{"formula": "Rh5Sc3Pr4O18", "sg": "No. 4", "xc": "r2SCAN", "density [g/cm³]": 7.01, "energy above competing phases [meV/atom]": 33}
{"formula": "SnS (tin(II) sulfide)", "sg": "No. 11", "xc": "r2SCAN", "hole mass in the heaviest direction [mₑ]": 1.39, "holes' distance to the next band at their edge [eV]": 0.96, "electrons' least distance to the next band, among the states near their edge [eV]": 0.16, "holes' least distance to the next band, among the states near their edge [eV]": 0.41, "hole mass in the lightest direction within the layers in r2SCAN [mₑ]": 0.10, "ratio of the heaviest to the lightest hole mass within the layers in r2SCAN": 13.5, "experiment": "SnS (orthorhombic, Pnma): hole mass 0.95 m_e (density-of-states)"}
{"formula": "Pd2Tl2Pb", "sg": "P-3m1", "xc": "r2SCAN", "calculated band gap [eV]": 0.00}
{"formula": "ZnGa2GeO6", "sg": "R3", "xc": "HSE06", "calculated least direct gap [eV]": 4.22, "density [g/cm³]": 6.45, "energy above competing phases [meV/atom]": 80}
{"formula": "AuCuTe", "sg": "No. 63", "xc": "r2SCAN+rVV10", "formation energy [eV per atom]": 0.05}
{"formula": "MoAuKO4", "sg": "No. 15", "xc": "HSE06", "calculated least direct gap [eV]": 3.77}
{"formula": "tetragonal Bi2Pd", "case": "compare: structure", "xc": "PBE against the same structure", "energy in PBE above the lower structure in its try's report [meV per atom]": 51}
{"formula": "GaNi2Ca2C", "sg": "No. 71", "xc": "r2SCAN", "plasma energy in r2SCAN [eV]": 3.86, "resistivity at 300 K of a square wire 8 nm wide in r2SCAN [μΩ cm]": 17.4, "phonon-limited resistivity at 77 K by Ziman's formula in r2SCAN [μΩ cm]": 1.68, "rise of the phonon-limited resistivity with temperature at 300 K in r2SCAN [% per K]": 0.38, "Drude lifetime of the electrons at 300 K in r2SCAN [fs]": 26.8, "ratio of the highest to the lowest resistivity by direction": 6.19}